First-principles data

Compound & System & Theory & Remark & BDE(0 K) [eV] \\
\hline
the gas-phase dissociation SnO(OH)2 → Sn(OH)2 + O & - & r²SCAN-D4//ωB97X-D3(BJ) & not checked against measurements & 2.53 \\
gas-phase dissociation SnMeCl → SnCl + CH3 & - & r²SCAN-D4//ωB97X-D3(BJ) & not checked against measurements & 2.18 \\
cleavage of the XeF$_2$–F bond in gas-phase XeF$_3$ & - & ωB97M-V//ωB97X-D3(BJ) & not checked against measurements & 0.19 \\
the gas-phase dissociation SnH2(NH2) → SnH(NH2) + H & - & ωB97M-V//ωB97X-D3(BJ) & not checked against measurements & 1.49 \\
gas-phase Mo(C$_4$H$_6$)(CO)$_2$ fragmentation yielding Mo(C$_4$H$_6$)(CO) and CO & ligand: butadiene & PBE0-D3(BJ)//ωB97X-D3(BJ) & not checked against measurements & 2.06 \\
gas-phase Co(OH)$_2$ fragmentation yielding Co(OH) and OH & - & r²SCAN-D4//ωB97X-D3(BJ) & not checked against measurements & 4.30 \\
gas-phase InCl$_2$(PH$_3$) fragmentation yielding InCl$_2$ and PH$_3$ & - & PBE0-D3(BJ)//ωB97X-D3(BJ) & not checked against measurements & 0.48 \\
the gas-phase dissociation SiH(OH)3 → SiH(OH)2 + OH & - & PBE0-D3(BJ)//ωB97X-D3(BJ) & not checked against measurements & 5.54 \\